DFT results

According to HSE06, the (100) face of SrCu₂SiS₄ (space group I4̄2m, No. 121) (d_slab = 12.3 Å) has a mean nearest-neighbour distance of 2.285 angstrom, a slab thickness between the outermost nuclei of 12.30 angstrom and a shortest interatomic distance of 2.116 angstrom. At the PBEsol level, Nb₃VO₈ (space group Pm, No. 6) shows a magnetic moment per atom of 0.16 μ_B/atom. According to HSE06, the (001) face of Ca₂GeS₄ (space group Fddd, No. 70) (d_slab = 3.8 Å) has an EA of 3.10 eV. According to r2SCAN+SOC, the (110) surface of Ba2YMoO6 (space group Fm-3m) (11.8 Å film) has a theoretical bandgap energy of 0.00 eV. At the PBEsol level, V_Au⁰ in Au₃InSnBi (space group R3, No. 146) (24-atom supercell) shows an avg. 1NN radial relaxation around the defect (+ outward, − inward) of 0.048 angstrom and a maximum host-atom displacement of 0.282 angstrom. According to HSE06, the (101) surface of Ti2Rh4Ni2B (space group I4/mmm) (8.8 Å film) has a theoretical bandgap energy of 0.00 eV. At the PBEsol level, cubic Laves phase PrNi₂ shows a max. atomic spin moment m_s of 1.844 Bohr magnetons. At the HSE06 level, the (110) surface of MnFe2Ge (space group Fm-3m) (4.0 Å film) (remark: doubtful: it includes the strain energy of another functional's geometry) shows a specific surface energy of 0.12 J/m2. According to HSE06, Cu_Mn (site 2 of 2) in manganese antimony telluride (space group P1̄, No. 2) (site fraction 1/4) (remark: not the ground state) has a theoretical widest gap in the density of states around E_F of 0.481 eV, a theoretical ε(lowest unoccupied) − ε(highest occupied) of 0.000 eV, a net spin magnetic moment per cell of 14 Bohr magnetons and a max. atomic spin moment m_s of 4.377 Bohr magnetons. According to WC, Zn substituting for Mo in A15 Mo3Ge (space group Pm-3n) (1 in 24) has a mean density of states in a window of roughly ±0.4 eV centred on E_F of 0.532 states/eV per atom. According to PET-OMAD-S (machine-learned potential), NaBH₃ (space group P1̄, No. 2) has a Voigt–Reuss–Hill shear modulus of 9.63 GPa, a modulus of elasticity (Hill average) of 25.44 GPa, a Poisson's ratio (Hill) of 0.320, a longitudinal sound velocity v_l (polycrystalline) of 5.284 km s⁻¹, an aggregate shear-wave velocity V_S of 2.717 km s⁻¹ and a Debye temperature Θ_D from the average sound velocity of 429.7 K. According to r²SCAN, Ag_Pd (4-fold site) in CePd₂Al₂ (space group Cmme, No. 67) (site fraction 1/12) has a mean density of states in a window of roughly ±0.4 eV centred on E_F of 0.900 states/eV per atom, a spin polarization ratio near the Fermi energy of 22.28 %, a net spin magnetic moment per cell of 6.483 Bohr magnetons and a max. atomic spin moment m_s of 0.903 Bohr magnetons. At the OFR2 level, Sc_Y in Y₂PTe (space group P6₃/mmc, No. 194) (site fraction 1/16) (remark: doubtful: it includes the strain energy of another functional's geometry) shows a substitution energy of 0.54 eV. At the r²SCAN level, CdPd₈Te₆ (space group Cm, No. 8) (dopants close together) shows a mean density of states in a window of roughly ±0.4 eV centred on E_F of 0.484 states/eV per atom. At the PBEsol level, a (110) surface slab of MnFeAl₂ (approximately 8 Å thick) shows a cell parameter a of 4.080 angstrom, a lattice parameter b of 5.769 angstrom, a mean nearest-neighbour distance of 2.515 angstrom and a vertical distance between the top and bottom atoms of 6.763 angstrom. At the rVV10 level, a two-dimensional crystal of AlGeTe₃ (space group P3̄1m, No. 162) (number of layers: 1) shows an EA of 4.38 eV.